CuGeO3 [P-1] by r2SCAN+U+rVV10 → calculated density 6.24 g/cm^3, formation energy with respect to competing phases 40 meV per atom [observed: CuGeO3 (Pmma): density 5.11 g/cm³]
Ba5Sb4 [Cmce, orthorhombic] by r2SCAN+rVV10 → calculated density 5.32 g/cm^3, formation energy with respect to competing phases -38 meV per atom, E_coh per atom 3.79 eV atom⁻¹ [observed: Ba5Sb4 (Gd5Si4 type, Pnma): density 5.37 g/cm³ (X-ray density, X-ray diffraction)]
NaBa3BiO6 [R-3c, rhombohedral] by DFT (r2SCAN) → calculated density 6.46 g/cm^3, formation energy with respect to competing phases -104 meV per atom, E_coh per atom 4.70 eV atom⁻¹
Ag4Hg3Sn2Se9 [P1, triclinic] by r2SCAN+rVV10 → calculated density 6.79 g/cm^3, formation energy with respect to competing phases 28 meV per atom, E_coh per atom 2.81 eV atom⁻¹
Ni3Pt4 [R3, rhombohedral] by DFT (r2SCAN) → calculated density 16.70 g/cm^3, formation energy with respect to competing phases 47 meV per atom, E_coh per atom 5.32 eV atom⁻¹, electronic DOS g(EF) 0.97 per eV per atom
GaSbTe2 [R-3m] by r2SCAN+rVV10 → calculated density 6.44 g/cm^3, formation energy with respect to competing phases 136 meV per atom, E_coh per atom 2.84 eV atom⁻¹, electronic DOS g(EF) 0.03 per eV per atom
YRuB2 [Pnma, orthorhombic] by DFT (r2SCAN) → calculated density 7.06 g/cm^3, formation energy with respect to competing phases 2 meV per atom, E_coh per atom 6.35 eV atom⁻¹, electronic DOS g(EF) 0.63 per eV per atom
ScHf3N4 [Pm-3m, cubic] by DFT (r2SCAN) → calculated density 11.49 g/cm^3, formation energy with respect to competing phases 7 meV per atom, E_coh per atom 7.29 eV atom⁻¹, electronic DOS g(EF) 0.26 per eV per atom
Sc3MgAl [Cmcm, orthorhombic] by DFT (r2SCAN) → calculated density 2.84 g/cm^3, formation energy with respect to competing phases 16 meV per atom, E_coh per atom 3.70 eV atom⁻¹, electronic DOS g(EF) 0.68 per eV per atom
Rb2Pt(CN)4 [Imma] by DFT (r2SCAN) → calculated density 3.36 g/cm^3, formation energy with respect to competing phases -7 meV per atom, E_coh per atom 5.43 eV atom⁻¹
YZn8Sc15O32 [R-3m, rhombohedral] by hybrid DFT (HSE06) → calculated density 4.43 g/cm^3, formation energy with respect to competing phases 48 meV per atom
SrCuF4 [I4/mcm, tetragonal] by r2SCAN+U → calculated density 4.45 g/cm^3, formation energy with respect to competing phases -9 meV per atom
Hf36AgGe12N12 [Pm], no spin by DFT (r2SCAN) → calculated density 12.58 g/cm^3, E_coh per atom 6.59 eV atom⁻¹, electronic DOS g(EF) 0.429 per eV per atom
Na2ReBr6 [P-31m, trigonal] by r2SCAN+rVV10 → calculated density 4.44 g/cm^3, formation energy with respect to competing phases 11 meV per atom, E_coh per atom 3.15 eV atom⁻¹
Ca8La8Co7CrNb8O48 [P1, triclinic] by r2SCAN+U → calculated density 5.69 g/cm^3, formation energy with respect to competing phases 21 meV per atom
Li2IrIn [F-43m] by DFT (r2SCAN) → calculated density 8.68 g/cm^3, formation energy with respect to competing phases 35 meV per atom, E_coh per atom 3.49 eV atom⁻¹, electronic DOS g(EF) 0.29 per eV per atom
Cu17Sn2 [R-3m] by DFT (r2SCAN) → calculated density 8.85 g/cm^3, formation energy with respect to competing phases 103 meV per atom, E_coh per atom 3.72 eV atom⁻¹, electronic DOS g(EF) 0.35 per eV per atom
Cu2ZnSiSeS3 [Cm] by r2SCAN+rVV10 → calculated density 4.46 g/cm^3, formation energy with respect to competing phases 9 meV per atom, E_coh per atom 3.96 eV atom⁻¹
Mg11Rh4In9 [Cmmm, orthorhombic] by DFT (r2SCAN) → calculated density 5.95 g/cm^3, formation energy with respect to competing phases 32 meV per atom, E_coh per atom 2.89 eV atom⁻¹, electronic DOS g(EF) 0.38 per eV per atom
Ca2Ta2O7 [P21] by DFT (r2SCAN) → calculated density 6.55 g/cm^3, formation energy with respect to competing phases -9 meV per atom, E_coh per atom 6.96 eV atom⁻¹
Ag2BeSiTe4 [I-42m, tetragonal] by DFT (r2SCAN) → calculated density 5.61 g/cm^3, E_coh per atom 3.05 eV atom⁻¹
NaCdBi [Pnma, orthorhombic] by r2SCAN+rVV10 → calculated density 6.78 g/cm^3, formation energy with respect to competing phases 14 meV per atom, E_coh per atom 1.99 eV atom⁻¹, electronic DOS g(EF) 0.03 per eV per atom
Mg2ZnTe3 [Cc, monoclinic] by SCAN → calculated density 4.33 g/cm^3
TbCu16Au4In3 [P-43m, cubic] by DFT (r2SCAN) → calculated density 11.23 g/cm^3, formation energy with respect to competing phases 68 meV per atom, electronic DOS g(EF) 0.36 per eV per atom